{"compound": "In4P3Sb", "space_group": "P-43m", "method": "PET-OMAD-S (machine-learned potential)", "Vickers hardness H_V from an empirical formula [GPa]": 4.172, "polycrystalline longitudinal elastic wave velocity v_l [km/s]": 4.288, "transverse sound velocity v_t of the polycrystalline aggregate [km/s]": 2.331, "elastic Debye temperature θ_D [K]": 256.5}